Simulation summary

transition-state theory on ωB97M-V//r2SCAN+rVV10 run on a-Al2O3 (7.2 OH/nm²), trimethylaluminium adsorbed on a full inhibitor layer of bis(dimethylamino)dimethylsilane (bound by SiMe2(NMe2)2 + H* → SiC4H12N* + C2H7N; 1.8 per nm²), 1.11 nm² cell (remark: not checked against measurements; one patch of a glass that a learned potential made; the slab has a lower form; with estimated vibrations) finished: Arrhenius activation energy of molecular desorption at 250 °C = 1.64 eV, log10(k_des/s⁻¹) for molecular desorption at 150 °C = 0.3, log10(k_des/s⁻¹) for molecular desorption at 250 °C = 4.0, log10(k_des/s⁻¹) for molecular desorption at 350 °C = 6.6
transition-state theory on rev-vdW-DF2//r2SCAN+rVV10 run on W(110) (clean surface), bis(cyclopentadienyl)dihydridomolybdenum adsorbed on a full inhibitor layer of bis(dimethylamino)dimethylsilane (bound by SiMe2(NMe2)2 → SiC4H12N* + C2H6N*; 1.3 per nm²), 1.48 nm² cell (remark: not checked against measurements; with estimated vibrations) finished: Arrhenius activation energy of molecular desorption at 250 °C = 0.48 eV, log10(k_des/s⁻¹) for molecular desorption at 150 °C = 11.2, log10(k_des/s⁻¹) for molecular desorption at 250 °C = 12.4, log10(k_des/s⁻¹) for molecular desorption at 350 °C = 13.1
transition-state theory on optB88-vdW//r2SCAN+rVV10 run on clean TiN(100) surface, MoCl5 adsorbed on a full inhibitor layer of hexanethiol (bound by HexSH → C6H13S* + ½ H2; 5.6 per nm²), 1.78 nm² cell (remark: not checked against measurements; the adsorbed precursor is ionized, so this holds only at about one per cell; with estimated vibrations) finished: Arrhenius activation energy of molecular desorption at 400 °C = 0.74 eV, log10(k_des/s⁻¹) for molecular desorption at 250 °C = 9.7, log10(k_des/s⁻¹) for molecular desorption at 400 °C = 11.3, log10(k_des/s⁻¹) for molecular desorption at 550 °C = 12.3
transition-state theory on optB88-vdW//r2SCAN+rVV10 run on bare C54-TiSi2(001), tetrakis(dimethylamido)hafnium adsorbed, 1.57 nm² cell (remark: not checked against measurements; the slab has a lower form) finished: Arrhenius activation energy of molecular desorption at 250 °C = 3.23 eV, log10(k_des/s⁻¹) for molecular desorption at 150 °C = -14.8, log10(k_des/s⁻¹) for molecular desorption at 250 °C = -7.4, log10(k_des/s⁻¹) for molecular desorption at 350 °C = -2.4, log10(k_des/s⁻¹) for molecular desorption at 450 °C = 1.2
transition-state theory on ωB97M-V//r2SCAN+rVV10 run on a-HfO2 (6.7 OH/nm²), bis(ethylcyclopentadienyl)ruthenium adsorbed on a full inhibitor layer of acetylacetone (enol) (bound by Hacac + OH* → C5H7O2* + H2O; 3.3 per nm²), 1.19 nm² cell (remark: not checked against measurements; crowded by its periodic images; one patch of a glass that a learned potential made; with estimated vibrations) finished: Arrhenius activation energy of molecular desorption at 250 °C = 0.84 eV, log10(k_des/s⁻¹) for molecular desorption at 150 °C = 8.3, log10(k_des/s⁻¹) for molecular desorption at 250 °C = 10.2, log10(k_des/s⁻¹) for molecular desorption at 350 °C = 11.5
transition-state theory on rev-vdW-DF2//r2SCAN+rVV10 run on a-SiO2 (4.1 OH/nm²), Mo(CO)6 adsorbed on a full inhibitor layer of CF3COOH (bound by CF3COOH + OH* → C2O2F3* + H2O; 3.4 per nm²), less one molecule per cell,, 1.45 nm² cell (remark: not checked against measurements; one patch of a glass that a learned potential made; the slab has a lower form; with estimated vibrations) finished: Arrhenius activation energy of molecular desorption at 250 °C = 0.38 eV, log10(k_des/s⁻¹) for molecular desorption at 150 °C = 11.8, log10(k_des/s⁻¹) for molecular desorption at 250 °C = 12.7
transition-state theory on rev-vdW-DF2//r2SCAN+rVV10 run on bare Ru(0001), RuO4 adsorbed on a full inhibitor layer of methanesulfonic acid (bound by MeSO3H → CH3SO3* + ½ H2; 5.7 per nm²), 1.57 nm² cell (remark: not checked against measurements; each molecule is taken to wait as the bound ion; the adsorbed precursor is ionized, so this holds only at about one per cell; with estimated vibrations) finished: Arrhenius activation energy of molecular desorption at 250 °C = 1.40 eV, log10(k_des/s⁻¹) for molecular desorption at 150 °C = -1.3, log10(k_des/s⁻¹) for molecular desorption at 250 °C = 1.9, log10(k_des/s⁻¹) for molecular desorption at 350 °C = 4.0
transition-state theory on HSE06-D3(BJ)//r2SCAN+rVV10 run on a-Si3N4 with 4.3 NH2/nm² and 4.3 NH/nm², MoCl5 adsorbed on a full inhibitor layer of acetylacetone (enol) (bound by Hacac + NH2* → C5H7O2* + NH3; 3.4 per nm²), 1.16 nm² cell (remark: not checked against measurements; one patch of a glass that a learned potential made; the slab has a lower form; with estimated vibrations) finished: Arrhenius activation energy of molecular desorption at 400 °C = 1.41 eV, log10(k_des/s⁻¹) for molecular desorption at 250 °C = 5.5, log10(k_des/s⁻¹) for molecular desorption at 400 °C = 8.5, log10(k_des/s⁻¹) for molecular desorption at 550 °C = 10.4
transition-state theory on optB88-vdW//r2SCAN+rVV10 run on Cu(111) (clean surface), RuO4 adsorbed on a full inhibitor layer of diethyl sulfide (bound by Et2S → C4H9S* + ½ H2; 2.7 per nm²), 1.48 nm² cell (remark: not checked against measurements; the inhibitors move aside, over an unknown barrier; with estimated vibrations) finished: Arrhenius activation energy of molecular desorption at 250 °C = 2.74 eV, log10(k_des/s⁻¹) for molecular desorption at 150 °C = -15.6, log10(k_des/s⁻¹) for molecular desorption at 250 °C = -9.4, log10(k_des/s⁻¹) for molecular desorption at 350 °C = -5.1
transition-state theory on rev-vdW-DF2//r2SCAN+rVV10 run on Mo(110) (clean surface), MoCl5 adsorbed on a full inhibitor layer of ethanethiol (bound by EtSH → C2H5S* + ½ H2; 5.9 per nm²), 1.54 nm² cell (remark: not checked against measurements; each molecule is taken to wait as the bound ion; the adsorbed precursor is ionized, so this holds only at about one per cell; with estimated vibrations) finished: Arrhenius activation energy of molecular desorption at 400 °C = 1.94 eV, log10(k_des/s⁻¹) for molecular desorption at 250 °C = -1.9, log10(k_des/s⁻¹) for molecular desorption at 400 °C = 2.3, log10(k_des/s⁻¹) for molecular desorption at 550 °C = 4.9
transition-state theory on rev-vdW-DF2//r2SCAN+rVV10 run on hydroxylated m-ZrO2(-111) surface (4.5 bridging OH/nm²), bis(ethylcyclopentadienyl)ruthenium adsorbed on a full inhibitor layer of aniline (bound by aniline + OH* → C6H6N* + H2O; 2.3 per nm²), less one molecule per cell,, 1.33 nm² cell (remark: not checked against measurements; with estimated vibrations) finished: Arrhenius activation energy of molecular desorption at 250 °C = 0.93 eV, log10(k_des/s⁻¹) for molecular desorption at 150 °C = 7.2, log10(k_des/s⁻¹) for molecular desorption at 250 °C = 9.3, log10(k_des/s⁻¹) for molecular desorption at 350 °C = 10.7
transition-state theory on optB88-vdW//r2SCAN+rVV10 run on bare Pt(111), MoCl5 adsorbed on a full inhibitor layer of ethanol (bound by EtOH → C2H5O* + ½ H2; 4.2 per nm²), less one molecule per cell,, 1.67 nm² cell (remark: not checked against measurements; with estimated vibrations) finished: Arrhenius activation energy of molecular desorption at 400 °C = 1.38 eV, log10(k_des/s⁻¹) for molecular desorption at 250 °C = 4.9, log10(k_des/s⁻¹) for molecular desorption at 400 °C = 7.8, log10(k_des/s⁻¹) for molecular desorption at 550 °C = 9.7
transition-state theory on rev-vdW-DF2//r2SCAN+rVV10 run on bare tetragonal W2N(001), of the β-Mo2N type, H2 adsorbed, 1.46 nm² cell (remark: not checked against measurements; its electronic state is in doubt; the adsorbed molecule has a nearly broken bond; the slab has a lower form) finished: Arrhenius activation energy of molecular desorption at 250 °C = 0.59 eV, log10(k_des/s⁻¹) for molecular desorption at 150 °C = 8.5, log10(k_des/s⁻¹) for molecular desorption at 250 °C = 9.8, log10(k_des/s⁻¹) for molecular desorption at 350 °C = 10.7, log10(k_des/s⁻¹) for molecular desorption at 450 °C = 11.4
transition-state theory on optB88-vdW//r2SCAN+rVV10 run on AlN(0001) with 3/4 ML NH2 and 1/4 ML NH3 on the top-layer Al atoms, bis(2,4-dimethylpentadienyl)ruthenium adsorbed, 1.00 nm² cell (remark: not checked against measurements; the polar slab has an unscreened field) finished: Arrhenius activation energy of molecular desorption at 250 °C = 0.76 eV, log10(k_des/s⁻¹) for molecular desorption at 150 °C = 8.3, log10(k_des/s⁻¹) for molecular desorption at 250 °C = 10.0, log10(k_des/s⁻¹) for molecular desorption at 350 °C = 11.2, log10(k_des/s⁻¹) for molecular desorption at 450 °C = 12.0
transition-state theory on rev-vdW-DF2//r2SCAN+rVV10 run on amorphous Ta2O5 with 4.7 OH per nm², H2O adsorbed on a full inhibitor layer of trimethoxy(propyl)silane (bound by Si(nPr)(OMe)3 + H* → SiC5H13O2* + CH4O; 1.6 per nm²), 1.27 nm² cell (remark: r2SCAN+rVV10 missed its lab check on layers' densities and losses; one patch of a glass that a learned potential made; the slab has a lower form) finished: Arrhenius activation energy of molecular desorption at 250 °C = 0.40 eV, log10(k_des/s⁻¹) for molecular desorption at 150 °C = 10.7, log10(k_des/s⁻¹) for molecular desorption at 250 °C = 11.7, log10(k_des/s⁻¹) for molecular desorption at 350 °C = 12.3, log10(k_des/s⁻¹) for molecular desorption at 450 °C = 12.7
transition-state theory on rev-vdW-DF2//r2SCAN+rVV10 run on Si(100)-(2×1), with one H on each dimer atom, MoCl5 adsorbed, 1.18 nm² cell (remark: not checked against measurements) finished: Arrhenius activation energy of molecular desorption at 250 °C = 0.61 eV, log10(k_des/s⁻¹) for molecular desorption at 150 °C = 9.1, log10(k_des/s⁻¹) for molecular desorption at 250 °C = 10.6, log10(k_des/s⁻¹) for molecular desorption at 350 °C = 11.5, log10(k_des/s⁻¹) for molecular desorption at 450 °C = 12.2